Computed values

r2SCAN + one-dimensional multiphonon theory with HSE06 coupling run on antiferrodistortive strontium titanate, V(Ti) center, net spin 1 μB at charge -1 and 0 μB at charge -2, in a metastable form at charge -2 (remark: one charge is never the lowest (negative U); depends on the cell's size; may include a distortion of the host itself; other routes probably dominate; such values missed their lab check badly, and real capture can be far faster) finished: direct multiphonon capture cross-section at 300 K (electron capture at charge -1) = 1.3e-16 cm²
r2SCAN on HSE06 geometries run on rutile germanium dioxide (space group P4_2/mnm, tetragonal), Ni(Ge) center, charge -2, spin 1, about D2h symmetry, nucleus: O with 2 Ge at 1.80 Å and 1 Ni at 2.00 Å, 2.0 Å from the atom with the most spin, mean of 2 alike finished: quadrupole coupling eQVzz/h of ¹⁷O = 7.27 MHz, net spin on the atom (in its Voronoi cell) = 0.036 electrons
r2SCAN+rVV10 run on Ta(110)/wz-ZnO(0001)/Ta(110) heterostructure under short-circuit conditions, 8 cation planes thick, bcc Ta strained to fit the film, single domain, at the interface that the polarization points toward (remark: not checked against measurements; an electrode reconstructed; an interface reacted; the film reconstructed here) finished: areal density of contacts from the film's O to the electrode's Ta = 31.0 per nm², shortest length of contacts from the film's O to the electrode's Ta = 2.02 Å, mean length of contacts from the film's O to the electrode's Ta = 2.09 Å, areal density of contacts from the film's Zn to the electrode's Ta = 22.2 per nm², shortest length of contacts from the film's Zn to the electrode's Ta = 2.65 Å, mean length of contacts from the film's Zn to the electrode's Ta = 3.05 Å
HSE06-D3(BJ)//r2SCAN+rVV10 run on bulk CrF3 (space group R-3c), etch reaction CrF3(s) + 3 HCl(g) → CrCl3(g) + 3 HF(g) (remark: only r2SCAN+rVV10 has a lab check's verdict) finished: overall reaction energy per atom removed = 2.91 eV
r2SCAN+rVV10 run on H-terminated Ge(001)-(2×1) except at the reaction site, reaction GeCl4(g) → GeCl3* + Cl* (dissociative adsorption) at the two atoms of one dimer (bare Ge and bare Ge), 2.56 nm² cell finished: length of the new Ge-Ge bond in the product = 2.44 Å, length of the new Cl-Ge bond in the product = 2.18 Å
transition-state theory on RPBE run on a single Ir adatom at an A step (with a square microfacet) of fcc Co(111) (remark: the same calculation in r2SCAN+rVV10 missed its lab check on barriers; only a scale, as the barrier is under 3 kT) finished: rate per path of hopping on the terrace (250 °C) = 1.6e+11 s⁻¹, rate per path of hopping on the terrace (400 °C) = 2.8e+11 s⁻¹
r2SCAN+rVV10 run on one adsorbed manganese atom at a step with a triangular microfacet (B type) on the (0001) surface of osmium finished: distance to the nearest Os atom (at the step's foot) = 2.56 Å, Bader charge (at the step's foot) = 0.72 e, magnitude of its Hirshfeld spin moment (at the step's foot) = 4.19 μB
HSE06 run on missing oxygen atom near the interface of o-Hf0.5Zr0.5O2(100) on a-Al2O3, 2.3 Å into the amorphous Al2O3 from interface 1, total charge 0, reaction: the O vacancy + H2 → 2 H on its cations (remark: one path at one site in one model; not checked against measurements) finished: forward barrier = 0.89 eV, reverse barrier = 2.05 eV, reaction energy (final less initial state) = -1.16 eV
LAK on r2SCAN geometries run on glassy InGaZnO4, O atom (bonded to 1 In, 1 Ga and 1 Zn; 3.18 Å from the defect) at an O vacancy with one H 4.2 Å away (charge -1; as H on metal; the missing O was bonded to 2 In, 1 Ga and 1 Zn; the metals nearest to the vacant site are In at 1.6 Å, In at 2.0 Å, Zn at 2.2 Å, Ga at 3.3 Å and Ga at 3.4 Å) (remark: such values missed their lab check; a learned potential made the glass; metals trap two of the electrons, and in HSE06 such forms are almost never as stable as charge +1) finished: quadrupole coupling C_Q of ¹⁷O = 5.39 MHz
r²SCAN run on Sn replacing Ga near the interface of an amorphous Al2O3 layer on amorphous InGa3Zn2O8, 0.7 Å into the amorphous InGa3Zn2O8 from interface 1, at a site bonded to 4 O (remark: one site in one model; includes a wider rearrangement of the stack; not converged with the cell's size; the same calculation in HSE06 missed its lab check) finished: effective correlation energy U (charge 0) = -0.90 eV
ωB97M-V/SMD//B3LYP-D4 run on NH3-assisted Si-Ge hydrolysis step in aqueous etching of SiGe (modeled by the Si(GeH3)3-GeH3 cluster), 3 further explicit waters, etchant at 1 mol/L, associative path (remark: this method missed its lab check; ωB97M-V's barriers for Ge and SiGe are far above those from measured etch rates) finished: Gibbs energy barrier at 25 °C (largest rise from the reactants or any minimum reached first) = 90.7 kJ/mol, log10 of the Eyring rate per bond in s⁻¹ (25 °C, 1 mol/L of etchant) = -3.1, log10 of the second-order Eyring rate constant per bond in L mol⁻¹ s⁻¹ (25 °C, dilute limit) = -3.1
HSE06 ΔSCF on r2SCAN+rVV10 geometries run on wurtzite ZnO(10-10) bearing 11.9 F per nm² after fluorination, surface F atom (bonded to 2 Zn, and to In of the adsorbate; 0.1 Å below the adsorbate-free surface's top heavy atom) beside reacted InMe3 (split into C2H6In (on F and O) and CH3 (on Zn)), coverage 0.75 per nm² (remark: its lab check passed, but had no case like this; the surface is metastable, as it has a lower form; other products may be lower) finished: core-level F 1s binding energy (from the vacuum level of the adsorbate-free surface, calibrated to one measured line) = 691.16 eV
r²SCAN run on cubic niobium (space group Im-3m, cubic), Cl(i) center, most stable site, Cl next to 6 Nb, Cl taken from Cl2 gas (remark: not checked against measurements) finished: solution energy (without zero-point energy) = 0.65 eV, solution energy (with zero-point energy) = 0.70 eV
r2SCAN ΔSCF on HSE06 geometries run on nitrided SiO2 film on a 4H-SiC(11-20) substrate, Si atom (bonded to 1 H at 1.78 Å and 4 C at 1.89 to 1.95 Å; bonded to the added H; 6.8 Å into the 4H-SiC from the interface) at interstitial H (charge -1; 6.8 Å into the 4H-SiC from the interface) in a stack (remark: atoms' shifts narrowly missed their lab check; one small model of the interface; the frozen core made Si's shifts 12% too large in test molecules) finished: core-level Si 2p binding-energy shift (relative to the same atom without the defect) = -0.56 eV
r²SCAN run on amorphous In-Ga oxide (In:Ga = 2:1), O atom (of a hydroxyl; neighbours Ga at 1.87 Å (which has 5 O), In at 2.16 Å (6 O); H at 0.994 Å; 0.99 Å from the defect) at interstitial H (charge -1; as a hydroxyl; nearest metals Ga at 2.4 Å, In at 2.6 Å, Ga at 2.8 Å, In at 3.0 Å and In at 3.1 Å) (remark: not checked against measurements; a learned potential made the glass; metals trap two of the electrons, and in HSE06 such forms are almost never as stable as charge +1; without the cell's charged background, about 0.2 eV higher per unit of positive charge; with the core hole its sign may differ) finished: initial-state O 1s binding-energy shift (relative to its element's mean in the defect-free film) = 0.36 eV, initial-state O 1s binding-energy shift (relative to the same atom without the defect) = 0.70 eV
r²SCAN run on a-In–Ga–Zn–O with cation ratio In:Ga:Zn = 1:2:1, O atom (bonded to 3 Ga; 3.30 Å from the defect) at an O vacancy holding one H (charge -1; as H on metal; the missing O was bonded to 1 In and 2 Zn; nearest metals Zn at 1.7 Å, Zn at 1.9 Å, In at 2.3 Å, Ga at 3.3 Å and Ga at 3.7 Å) (remark: not checked against measurements; a learned potential made the glass; metals trap two of the electrons, and in HSE06 such forms are almost never as stable as charge +1; without the cell's charged background, about 0.2 eV higher per unit of positive charge; with the core hole its sign may differ) finished: initial-state O 1s binding-energy shift (relative to its element's mean in the defect-free film) = 0.30 eV, initial-state O 1s binding-energy shift (relative to the same atom without the defect) = 0.21 eV
HSE06 run on monoclinic ZrO2 (space group P21/c), N on O's site, on the O site with 3 Zr neighbours at a mean 2.09 Å, net spin 0 μB at charge +5 and 1 μB at charge +4 (remark: it has rearranged away from the named sites; such energies were too low in their lab check) finished: vertical emission energy if radiative (electron capture at charge +5) = 2.99 eV
r2SCAN+rVV10//rev-vdW-DF2 run on reaction MoH2Cp2* → MoHCp2* + H* on Si-terminated tetragonal MoSi2(112) precovered with 4.8 I per nm², 1.65 nm² cell (remark: the same calculation in rev-vdW-DF2 missed its lab check on clean surfaces' barriers; the surface itself rearranges; the layer rearranges into a higher form than its reference, and a lower one may exist; any barrier to entering the layer is left out) finished: energy of the transition state relative to the gas-phase reactant = -0.42 eV
PBEsol run on hexagonal ruthenium (space group P6_3/mmc, hexagonal), random substitution of ruthenium by germanium, 12.0 per 100 lattice sites finished: density = 12.1 g/cm³, volume change from the perfect crystal with as many sites (uncertain by 0.5 points or more) = 1.2 %
LC-ωPBE-D3(BJ)/SMD//B3LYP-D4 run on Ge-H bond scission in GeH3-H by OH⁻ with N(CH3)4⁺ in water, 3 further explicit waters, etchant at 1 mol/L, its parts already together, associative path (remark: this method missed its lab check; the change with temperature is unreliable; rough, as its top isn't a saddle; ωB97M-V's barriers for Ge and SiGe are far above those from measured etch rates) finished: log10 of the Eyring rate per bond in s⁻¹ (80 °C, 1 mol/L of preassociated etchant) = -5.9
r²SCAN run on monoclinic hafnium oxide, S(O)-S(O) associate, charge 0, on the O site with 3 Hf at 2.04 to 2.14 Å (remark: such values missed their lab check, which had only other elements; the frozen core may make Hf's shifts 10 to 20% too large) finished: initial-state Hf 4f binding-energy shift from the perfect crystal (one atom 1.9 Å from the defect's centre) = -0.25 eV, initial-state Hf 4f binding-energy shift from the perfect crystal (one atom 2.7 Å from the defect's centre) = 0.05 eV, initial-state Hf 4f binding-energy shift from the perfect crystal (one atom 2.8 Å from the defect's centre) = 0.12 eV, initial-state Hf 4f binding-energy shift from the perfect crystal (one atom 3.0 Å from the defect's centre) = 0.22 eV, initial-state Hf 4f binding-energy shift from the perfect crystal (one atom 3.9 Å from the defect's centre) = -0.05 eV, initial-state Hf 4f binding-energy shift from the perfect crystal (one atom 4.7 Å from the defect's centre) = 0.23 eV
r²SCAN run on a-InZnO (In:Zn = 1:1), H atom (neighbours Zn at 1.67 Å (which has 3 O), In at 1.93 Å (5 O); nearest O at 2.71 and 2.79 Å) at an O vacancy holding two H (charge 0; as two H on metals; the missing O was bonded to 3 In; nearest metals In at 1.9 Å, In at 2.3 Å, In at 2.4 Å, Zn at 3.2 Å and Zn at 3.3 Å) (remark: such values missed their lab check, which had only other elements; a learned potential made the glass; includes a lasting rearrangement of the glass) finished: quadrupole coupling C_Q of ²H = 0.063 MHz, field-gradient asymmetry η = 0.29
LAK on r2SCAN geometries run on glassy Ga2O3, Ga atom (bonded to 5 O; to 4 O without the defect; 3.87 Å from the defect) at an O vacancy holding one H (charge +1; as H on metal; the missing O was bonded to 3 Ga; nearest metals Ga at 1.6 Å, Ga at 2.8 Å, Ga at 3.0 Å, Ga at 3.1 Å and Ga at 3.3 Å) (remark: such values missed their lab check; a learned potential made the glass) finished: quadrupole coupling C_Q of ⁷¹Ga = 21.9 MHz
RPBE//rev-vdW-DF2 run on the reaction cyclo[C(CH)CHCHCHCH]* → cyclo[C(C)CHCHCHCH]* + H* on Rh(100) (remark: not checked against measurements) finished: reaction energy (each species adsorbed separately) = 0.00 eV
HSE06 on r2SCAN+rVV10 geometries run on Gd substituting for Al at the 180° domain wall on (10-10) in wurtzite AlN, the zigzag inversion boundary IDB*, charge 0, one defect per 185 Å² of wall, wall moving held flat (remark: not checked against measurements) finished: barrier for the wall to step through the defect (easier direction) = 5.893 eV, barrier for the wall to step through the defect (harder direction) = 6.043 eV, highest overall climb for the wall to pass the defect (easier direction) = 5.995 eV, highest overall climb for the wall to pass the defect (harder direction) = 6.043 eV, barrier for the same area of wall without the defect = 5.947 eV
ωB97M-V/C-PCM//B3LYP-D4 run on wet-etch step in which HF in water breaks the Si-O bond of the SiO2 cluster model Si(OH)3-OSi(OH)3, 4 further explicit waters, etchant at 1 mol/L, associative path (remark: this method missed its lab check) finished: Gibbs energy of the product complex relative to the separated reactants (25 °C) = 2.8 kJ/mol
HSE06 run on rutile tin dioxide, Cu(Sn) center, charge 0, spin 3/2, about C2v symmetry, nucleus: O with 1 Cu at 1.92 Å and 2 Sn at 2.05 Å, 1.92 Å from the atom with the most spin (remark: the ground state is unsure) finished: isotropic ¹⁷O hyperfine coupling a = -27.3 MHz, axial ¹⁷O hyperfine coupling b (A∥ = a + 2b) = -9.31 MHz, quadrupole coupling eQVzz/h of ¹⁷O = 7.86 MHz, field-gradient asymmetry η = 0.32, net spin on the atom (in its Voronoi cell) = 0.162 electrons, net s spin on the atom (in its PAW sphere) = 0.011 electrons
binary-encounter-Bethe (BEB) theory on Hartree-Fock orbitals with an ωB97M-V threshold run on gaseous SeO2F2, name: difluorodioxoselenium (remark: this method missed its lab check) finished: peak total electron-impact ionization cross section = 6.67 Å²
r²SCAN run on near-interface C_O plus H in an a-Al2O3/a-InGaZnO4 stack, 1.2 Å into the amorphous InGaZnO4 from interface 1 (remark: one site in one model; one charge is only metastable; the passivant doesn't stay bonded at the defect; includes a wider rearrangement of the stack; its depth differs with its charge; the same calculation in HSE06 missed its lab check) finished: transition level above valence band of amorphous InGaZnO4 (+5/+4) = 3.68 eV, transition level above valence band of amorphous InGaZnO4 (+1/0) = 2.87 eV
r²SCAN run on near-interface Ga vacancy in a pseudomorphic Al0.25Ga0.75N/GaN(0001) heterostructure, 4.2 Å into the GaN from interface 2, the N face, (000-1), of GaN against Al0.25Ga0.75N, at a site bonded to 4 N, Fermi level at the VBM of GaN, against α-Ga (remark: one site in one model; a broken-symmetry spin state; not checked against measurements) finished: formation energy (charge +1) = 7.39 eV
r²SCAN run on near-interfacial V_O center in the SiO2 (amorphous)/β-Ga2O3(010) stack, 0.8 Å into the β-Ga2O3 from interface 1, at a site bonded to 2 Ga + 1 Si (remark: one site in one model; a metastable level in HSE06; includes a wider rearrangement of the stack; the same calculation in HSE06 missed its lab check) finished: transition level above valence band of β-Ga2O3 (+2/+1) = 2.19 eV
PBEsol run on diffusion of the interstitial O along the (011) twin boundary in C54 TiSi2, with a the shortest axis and c the longest (remark: not checked against measurements) finished: segregation energy from the same defect in bulk TiSi2 (negative if bound) = -0.72 eV